Computed values

compound  space group  case  theory  remark  result
MoSi2  I4/mmm, No. 139  one P atom captured by the Mo monovacancy  PBEsol on rescaled r2SCAN geometries  not checked against measurements  log₁₀(N_vac/N_host) for a trapped P fraction of 0.5 at T = 100 °C -55.1; log₁₀(N_vac/N_host) for a trapped P fraction of 0.5 at T = 400 °C -31.0; log₁₀(N_vac/N_host) for a trapped P fraction of 0.5 at T = 800 °C -19.8
a-BN (sp²)  -  reaction B-N + H2S → B-SH + H-N of one molecule with one B-N bond, lowest of all such bonds tested  rev-vdW-DF2 on r2SCAN+rVV10 geometries  the same calculation in r2SCAN+rVV10 missed its lab check on reaction energies; the glass is a bond-switching model  ΔrE relative to the infinitely separated molecule and glass, negative if exoergic -2.01 eV
wurtzite AlN  -  Zn-Ga pair (ZnAl–GaAl), charge -1, atom: Zn with 4 N at 2.01 to 2.03 Å, part of the defect  HSE06 ΔSCF on r2SCAN geometries  such values missed their lab check, which had only other elements  Zn 2p core-level binding energy shift relative to substitutional Zn on the Al site in charge state -1 -0.01 eV
amorphous gallium zinc oxide with an atomic Ga:Zn ratio of 2:1  -  O atom (bonded to 2 Ga and 1 Zn; 2.60 Å from the defect) at interstitial H (charge -1; as a hydroxyl; nearest metals Ga at 2.4 Å, Ga at 2.5 Å, Ga at 2.6 Å, Ga at 2.8 Å and Zn at 3.0 Å)  HSE06 on r2SCAN geometries  such values missed their lab check; a learned potential made the glass; metals trap two of the electrons; includes a lasting rearrangement of the glass  ¹⁷O QCC (C_Q) 5.49 MHz
gas-phase ligand exchange WOF4 + (CH3)2NNH2 → WO(CH3N(CH3)NH)F3 + HF  -  -  ωB97M-V//ωB97X-D3(BJ)  this method missed its lab check on transition metals' reaction enthalpies  heat of reaction ΔH at 298 K 2.2 kJ mol⁻¹; ΔrG(100 °C, 1 bar) 15.3 kJ mol⁻¹; ΔrG(200 °C, 1 bar) 18.7 kJ mol⁻¹; ΔrG(300 °C, 1 bar) 22.0 kJ mol⁻¹; ΔrG(400 °C, 1 bar) 25.1 kJ mol⁻¹
Ru  P6_3/mmc, No. 194  Mn solute atom at the (0001) surface, Mn adatom attached to the close-packed A step (square microfacet), one per 8.1 Å of step, unreconstructed vicinal (01-19) surface, alternating A and B steps, mean terrace width 10.5 Å  r2SCAN+rVV10 on rescaled PBEsol geometries  this functional magnetizes the slab  magnetic moment on the Mn atom 3.9 Bohr magnetons
product complex of the gas-phase abstraction Ru(Me-amd)2(CO)2 + OH → Ru(CH3NC(CH2)NCH3)(Me-amd)(CO)2 + H2O  -  doublet; Me-amd: N,N'-dimethylacetamidinate  PBE0-D3(BJ)//ωB97X-D3(BJ)  not checked against measurements  enthalpy change from the free reactants at 298 K -119.0 kJ mol⁻¹
bare Pt(111) substrate  -  ordered monolayer of the sulfonic acid C18H38O3S (R-SO3H → RSO3* + ½ H2, R = octadecyl)  optB88-vdW on rev-vdW-DF2 geometries  this kind of calculation missed its lab check; at one density or more, includes a rearrangement of the surface  packing density with the lowest energy per molecule among 3.75, 4.28 and 5 4.28 molecules/nm²